With rVV10, we obtain for neutral H in an interstitial position in HfPt4Se10 [P-3m1, No. 164] (45-atom host supercell, chemical potentials taken from the elemental phases) an E_f of 0.83 eV.
Calculations on a neutral Ta-on-vanadium antisite defect in VHfTaC3 [P3m1, No. 156] (24-atom host supercell, chemical potentials taken from the elemental phases) with PET-OMat-S (machine-learned potential) yield an E_f of -0.43 eV.
With MACE-MPA-0 (machine-learned potential), we obtain for neutral interstitial Si in magnesium orthosilicate [I-42d, No. 122] (56-atom host supercell, chemical potentials taken from the elemental phases) an E_f of 5.19 eV.
Calculations on neutral H in an interstitial position in RaGa2SiSe6 [P1, No. 1] (30-atom host supercell, chemical potentials taken from the elemental phases) with GGA-PBEsol yield an E_f of 1.96 eV.
With r2SCAN+rVV10, we obtain for a neutral Cl vacancy in Rb2ThCl2I4 [C2/m, No. 12] (36-atom host supercell, chemical potentials taken from the elemental phases) (remark: doubtful: it includes the strain energy of another functional's geometry) an E_f of 4.62 eV.
With r²SCAN, we obtain for a neutral Ca vacancy in Ca6ZrSe8 [Fm-3m, No. 225] (30-atom host supercell, chemical potentials taken from the elemental phases) an E_f of 7.07 eV.
Calculations on a neutral As vacancy (site 4 of 6) in GaAl6As6Sb [Cm, No. 8] (42-atom host supercell, chemical potentials taken from the elemental phases) with SOGGA (remark: doubtful: it includes the strain energy of another functional's geometry) yield an E_f of 3.17 eV.
With PET-OMat-S (machine-learned potential), we obtain for a neutral Cs vacancy in Cs2NbSBr5 [I4mm, No. 107] (36-atom host supercell, chemical potentials taken from the elemental phases) an E_f of 3.81 eV.
With SevenNet-0 (machine-learned potential), we obtain for a neutral Ni vacancy (next to 3 Al, 2 Ge and 8 Ni) in Ni4AlGe [Pmc2_1, No. 26] (24-atom host supercell, chemical potentials taken from the elemental phases) an E_f of 0.77 eV.
With PET-MAD-S 1.6 (machine-learned potential), we obtain for neutral interstitial Sn in Cd6SnO8 [Fm-3m, No. 225] (30-atom host supercell, chemical potentials taken from the elemental phases) an E_f of 0.89 eV.
With r2SCAN+D4, we obtain for a neutral O vacancy (site 1 of 3) in Sr2Sb2O7 [Imma] (44-atom cell, from the pure elements) an E_f of 4.44 eV.
Calculations on a neutral Cd vacancy in ordered Cd0.5Zn0.5Se [Pmn2_1, No. 31] (32-atom host supercell, chemical potentials taken from the elemental phases) with r²SCAN yield an E_f of 3.62 eV.
Calculations on neutral Li in an interstitial position in RbHg2F5 [Immm, No. 71] (32-atom host supercell, chemical potentials taken from the elemental phases) with GGA-PBEsol yield an E_f of -3.21 eV.
Calculations on a neutral Pt vacancy in Y2PtNiC [P4/mmm] (30-atom cell, from the pure elements) with MACE-MPA-0 (machine-learned potential) yield an E_f of 2.11 eV.
Calculations on neutral H in an interstitial position in iron chromite [Cmcm, No. 63] (42-atom host supercell, chemical potentials taken from the elemental phases) with r²SCAN (remark: doubtful: it includes the strain energy of another functional's geometry) yield an E_f of 1.59 eV.
Calculations on a neutral Pd-on-Se antisite in Pd8Zn2Se [P4/mmm] (44-atom cell, from the pure elements) with r²SCAN yield an E_f of 2.44 eV.
With TPSS, we obtain for a neutral Al vacancy (site 5 of 6) in ordered Sc0.125Ga0.125Al0.75N [Pm, No. 6] (32-atom host supercell, chemical potentials taken from the elemental phases) (remark: doubtful: it includes the strain energy of another functional's geometry) an E_f of 8.97 eV.
With vdW-DF2, we obtain for a neutral Se-on-Ga antisite defect (site 3 of 3) in ordered In0.625Ga0.375Te0.125Se0.875 [Pm, No. 6] (32-atom host supercell, chemical potentials taken from the elemental phases) (remark: doubtful: it includes the strain energy of another functional's geometry) an E_f of 2.35 eV.
With MACE-MPA-0 (machine-learned potential), we obtain for a neutral Pt-on-S antisite defect in PtSTe [C2/m, No. 12] (36-atom host supercell, chemical potentials taken from the elemental phases) (remark: doubtful: it includes the strain energy of another functional's geometry) an E_f of 0.66 eV.
With r²SCAN, we obtain for a neutral C vacancy (next to 6 Nb) in Zr2Nb2C3 [R-3m] (28-atom cell, from the pure elements) an E_f of 0.51 eV.
Calculations on a neutral Cu vacancy (site 2 of 4) in AgCu8In3 [Cm] (36-atom cell, from the pure elements) with PET-OMat-S (machine-learned potential) yield an E_f of 0.88 eV.
With r²SCAN, we obtain for a neutral Au vacancy (site 4 of 7) in PdAu14In [Amm2, No. 38] (32-atom host supercell, chemical potentials taken from the elemental phases) an E_f of 0.31 eV.
With HSE, we obtain for a neutral Si vacancy (site 4 of 6) in SnSi3C [Cm, No. 8] (30-atom host supercell, chemical potentials taken from the elemental phases) (remark: doubtful: it includes the strain energy of another functional's geometry) an E_f of -0.87 eV.
Calculations on neutral Li in an interstitial position in Ag3As2O8 [P-1, No. 2] (26-atom host supercell, chemical potentials taken from the elemental phases) with HSE (remark: doubtful: it includes the strain energy of another functional's geometry) yield an E_f of -4.08 eV.
With LDA, we obtain for a neutral As vacancy (8-fold site) in ordered Rb0.5K1.5CuAs [Pm, No. 6] (32-atom host supercell, chemical potentials taken from the elemental phases) (remark: doubtful: it includes the strain energy of another functional's geometry) an E_f of 3.69 eV.
With SOGGA11, we obtain for a neutral Sn-on-Ti antisite defect in Ti2CuSn [P4/mmm, No. 123] (32-atom host supercell, chemical potentials taken from the elemental phases) (remark: doubtful: it includes the strain energy of another functional's geometry) an E_f of 0.87 eV.
Calculations on a neutral Cl vacancy in tetragonal antiperovskite Li2HOCl (40-atom host supercell, chemical potentials taken from the elemental phases) with r2SCAN+D3(BJ) yield an E_f of 5.22 eV.
With r²SCAN, we obtain for neutral F in an interstitial position in Hf2ZrGeO8 [I-42m, No. 121] (24-atom host supercell, chemical potentials taken from the elemental phases) an E_f of 0.95 eV.
With vdW-DF-cx, we obtain for a neutral La vacancy in La2NiIn10 [I4/mmm, No. 139] (26-atom host supercell, chemical potentials taken from the elemental phases) (remark: doubtful: it includes the strain energy of another functional's geometry) an E_f of 2.23 eV.
With r2SCAN+rVV10, we obtain for a neutral Ru-on-Ga antisite defect in Sc3RuCo2Ga3 [P31m, No. 157] (27-atom host supercell, chemical potentials taken from the elemental phases) (remark: doubtful: it includes the strain energy of another functional's geometry) an E_f of 1.42 eV.
With GGA-PBEsol, we obtain for a neutral Sr vacancy in BaSr2Ti3O9 [P4/mmm, No. 123] (30-atom host supercell, chemical potentials taken from the elemental phases) (remark: doubtful: the cell's symmetry or starting geometry may have kept it from a lower structure) an E_f of 9.00 eV.
With GGA-PBEsol, we obtain for neutral H in an interstitial position in KLuO2 [P6_3/mmc, No. 194] (32-atom host supercell, chemical potentials taken from the elemental phases) an E_f of 2.74 eV.